Simulation summary

## bulk AlP (F-43m) in which 1.56% of the phosphorus sites are occupied by sulfur (impurity density 3.8×10²⁰ cm⁻³), periodically doped with neutral impurities, r2SCAN cell parameters from before doping, excluding SOC
LAK on r2SCAN geometries results
remark: the same calculation in HSE06 missed its lab check
EF relative to the VB edge: 2.599 eV
optical effective mass of electrons m*_opt: 0.419 m0
ħω_p: 1.12 eV

## bulk BP (F-43m) in which 1.56% of the boron sites are occupied by germanium (impurity density 6.7×10²⁰ cm⁻³), periodically doped with neutral impurities, r2SCAN cell parameters from before doping, excluding SOC
HSE06 on r2SCAN geometries results
remark: this method missed its lab check
EF relative to the VB edge: 2.072 eV
optical effective mass of electrons m*_opt: 0.367 m0
ħω_p: 1.59 eV

## InGaZnO4 (R3m) containing 1.4×10²¹ cm⁻³ of Ce_In defects (11.1% of In sites), non-SOC calculation, crystal with distinct Ga and Zn layers, ordered array of charge-neutral dopants, undoped lattice constants from r2SCAN
TASK on r2SCAN geometries results
remark: the same calculation in HSE06 missed its lab check; dopant states pin the Fermi level, so the carrier count is an estimate
EF relative to the VB edge: 3.442 eV
blue shift of the absorption edge: 0.776 eV
optical effective mass of electrons m*_opt: 0.367 m0
ħω_p: 1.26 eV

## AlP:Si (F-43m, [Si] = 1.5×10²¹ cm⁻³, 6.25% of the Al sublattice), periodically doped with neutral impurities, r2SCAN cell parameters from before doping, excluding SOC
LAK on r2SCAN geometries results
remark: the same calculation in HSE06 missed its lab check
EF relative to the VB edge: 2.775 eV
optical effective mass of electrons m*_opt: 0.528 m0
ħω_p: 1.99 eV

## InSb (F-43m) with Sn on 3.12% of the In sites (4.5×10²⁰ cm⁻³), periodic array of neutral dopants, at the undoped r2SCAN+rVV10 lattice, no spin-orbit coupling
DFT (r2SCAN) results
remark: the same calculation in HSE06 missed its lab check; the Fermi level is uncertain; the sampled k-points may miss some valleys
EF relative to the VB edge: 1.006 eV
blue shift of the absorption edge: 0.974 eV

## cubic ZnS:Al (F-43m) with Al_Zn on 3.12% of Zn sites, 8.0×10²⁰ cm⁻³, periodically doped with neutral impurities, r2SCAN cell parameters from before doping, excluding SOC
DFT (r2SCAN) results
remark: the same calculation in HSE06 missed its lab check; the Fermi level is uncertain; the sampled k-points may miss some valleys
EF relative to the VB edge: 3.716 eV
blue shift of the absorption edge: 1.118 eV

## AlAs (F-43m) with S on 3.12% of the As sites (6.8×10²⁰ cm⁻³), periodic array of neutral dopants, at the undoped r2SCAN lattice, no spin-orbit coupling
LAK on r2SCAN geometries results
remark: the same calculation in HSE06 missed its lab check
EF relative to the VB edge: 2.473 eV
optical effective mass of electrons m*_opt: 0.442 m0
ħω_p: 1.46 eV

## MgZnO2 (Pmc2₁) with 6.25% Zr substitution for Mg (1.3×10²¹ cm⁻³), periodically doped ordered alloy, neutral impurities, r2SCAN cell parameters from before doping, excluding SOC
DFT (r2SCAN) results
remark: the same calculation in HSE06 missed its lab check
EF relative to the VB edge: 4.133 eV
blue shift of the absorption edge: 1.499 eV
optical effective mass of electrons m*_opt: 0.616 m0
ħω_p: 2.43 eV

## In2O3 (Ia-3) with Re on 3.12% of the In sites (9.5×10²⁰ cm⁻³), periodic array of neutral dopants, site beside 6 O, at the undoped r2SCAN lattice, site symmetry -3, no spin-orbit coupling
LAK on r2SCAN geometries results
remark: the same calculation in HSE06 missed its lab check
EF relative to the VB edge: 3.131 eV
blue shift of the absorption edge: 1.221 eV
optical effective mass of electrons m*_opt: 0.406 m0
ħω_p: 1.80 eV

## ZnO (P63mc) with Ti on 1.39% of the Zn sites (5.9×10²⁰ cm⁻³), periodic array of neutral dopants, at the undoped r2SCAN lattice, no spin-orbit coupling
TASK on r2SCAN geometries results
remark: the same calculation in HSE06 missed its lab check; the Fermi level is uncertain
EF relative to the VB edge: 3.148 eV
blue shift of the absorption edge: 1.223 eV

## ZnO:Ge (P63mc, [Ge] = 1.2×10²¹ cm⁻³, 2.78% of Zn sites), periodic dopant array, charge state q = 0, cell fixed to the undoped r2SCAN lattice, local symmetry 3m, no SOC
TASK on r2SCAN geometries results
remark: the same calculation in HSE06 missed its lab check; another form is close in energy, and other methods may prefer it; the Fermi level is uncertain
EF relative to the VB edge: 3.427 eV
blue shift of the absorption edge: 1.579 eV

## Zn2SnO4 (P4122) with H on 3.12% of the O sites (1.5×10²¹ cm⁻³), periodic array of neutral dopants, site beside 3 Zn and 1 Sn, at the undoped r2SCAN lattice, site symmetry 1, no spin-orbit coupling
DFT (r2SCAN) results
remark: the same calculation in HSE06 missed its lab check; the Fermi level is uncertain
EF relative to the VB edge: 3.358 eV
blue shift of the absorption edge: 1.346 eV

## InGaZnO4 (R3m) with Ti on 4% of the Zn sites (4.9×10²⁰ cm⁻³), crystal with Ga and Zn in separate layers, periodic array of neutral dopants, at the undoped r2SCAN lattice, no spin-orbit coupling
TASK on r2SCAN geometries results
remark: the same calculation in HSE06 missed its lab check
EF relative to the VB edge: 3.676 eV
blue shift of the absorption edge: 1.014 eV
optical effective mass of electrons m*_opt: 0.434 m0
ħω_p: 1.77 eV

## P6₃mc phase of ZnO with 1.39% of its zinc atoms replaced by arsenic (5.9×10²⁰ cm⁻³), supercell with periodic neutral dopants, lattice constants from r2SCAN for the undoped host, m site, no spin-orbit
DFT (r2SCAN) results
remark: the same calculation in HSE06 missed its lab check; another form is close in energy, and other methods may prefer it
EF relative to the VB edge: 2.134 eV
blue shift of the absorption edge: 0.990 eV
optical effective mass of electrons m*_opt: 0.419 m0
ħω_p: 1.39 eV

## Zn2SnO4 (P4122) with 12.5% of the Sn sites occupied by Ta (1.5×10²¹ cm⁻³), periodically doped with neutral impurities, r2SCAN cell parameters from before doping, excluding SOC
TASK on r2SCAN geometries results
remark: the same calculation in HSE06 missed its lab check
EF relative to the VB edge: 4.196 eV
blue shift of the absorption edge: 1.302 eV
optical effective mass of electrons m*_opt: 0.597 m0
ħω_p: 1.89 eV

## bulk BP (F-43m) in which 1.56% of the phosphorus sites are occupied by sulfur (impurity density 6.7×10²⁰ cm⁻³), periodically doped with neutral impurities, r2SCAN cell parameters from before doping, excluding SOC
HSE06 on r2SCAN geometries results
remark: this method missed its lab check
EF relative to the VB edge: 2.123 eV
optical effective mass of electrons m*_opt: 0.378 m0
ħω_p: 1.56 eV